Calculated properties

Compound; Space group; Method; Result
RbPbVS₄; P2₁/m, no. 11; r2SCAN+rVV10 shifted to the HSE06 gap; "zero-frequency electronic refractive index 2.51; optical dielectric constant 6.32; n(589 nm) 2.81; birefringence Δn at long wavelengths 0.248; double refraction for 589 nm light 0.407; photon energy at which the direct absorption coefficient reaches 1 μm⁻¹ 2.59 eV"
C₁₃H₁₁ClN₂O₇; P1̄, no. 2; r2SCAN+rVV10 shifted to the HSE06 gap; "zero-frequency electronic refractive index 1.75; optical dielectric constant 3.05; n(589 nm) 1.80; birefringence Δn at long wavelengths 0.258; double refraction for 589 nm light 0.303; Abbe value 19"